{"compound": "OH adsorbed on bare monoclinic HfO2(001)", "system": "coverage 0.95 per nm², intact", "method": "r2SCAN+rVV10", "remark": "the surface is metastable, as it has a lower form; a bond of the surface opens", "closest bonding distance of adsorbate O to surface Hf [Å]": 2.12, "largest change in oxygen-hydrogen bond length on adsorption [Å]": -0.009}